Simulation summary

Crystal, Space group, Method, Remark, Total magnetic moment per atom [μ_B/atom]
Mg32WPt16Sn15, Fmm2, r2SCAN meta-GGA, -, 0.0
Ca6Zn2O, P21/c, r²SCAN+rVV10, -, 0.0
Mg32Rh31InSi32, No. 8, r2SCAN meta-GGA, -, 0.0
ZrTiSe4, No. 10, optB86b-vdW, -, 0.0
MgRh2Sb, Fm-3m, r2SCAN meta-GGA, -, 0.2
Nb2FeCo3, P63/mmc, r2SCAN meta-GGA, -, 0.0
Ba3Sc4O9, No. 148, r2SCAN meta-GGA, -, 0.0
carlfriesite (CaTe3O8), -, r²SCAN+rVV10, -, 0.0
Ni8InB15O32, No. 1, r²SCAN+U, -, 0.0
Hf36RhSn18P17, No. 164, r2SCAN meta-GGA, -, 0.0
Li2TiO2F, P-3m1, r2SCAN meta-GGA, -, 0.0
Gd2Os, Fm-3m, r²SCAN+rVV10, -, 0.0
Sb3O2F5, P2/c, r²SCAN+rVV10, -, 0.0
kesterite Ag2ZnGeS4, I-4, r2SCAN meta-GGA, -, 0.0
La3Cu4Sb4, Immm, r2SCAN meta-GGA, -, 0.0
Zr6Sb2N, No. 38, r2SCAN meta-GGA, -, 0.1
Ba17GaCr12S36, No. 1, HSE06 hybrid DFT, the magnetic order is undecided, 0.1
Mg2Ir5ZnB2, P4/mbm, r2SCAN meta-GGA, -, 0.0
Mn, P4132, r2SCAN meta-GGA, -, 0.0
antiperovskite Sc3AlC, Pm-3m, r2SCAN meta-GGA, -, 0.0
Tm3Cu3Bi4, No. 220, r2SCAN meta-GGA, 4f moments left out, 0.0
CdGa4Bi4S, No. 160, r2SCAN meta-GGA, -, 0.0
SrRhTeO6, No. 149, r2SCAN meta-GGA, the magnetic order is undecided, 0.1
Sc5PS4, No. 71, r²SCAN+rVV10, -, 0.0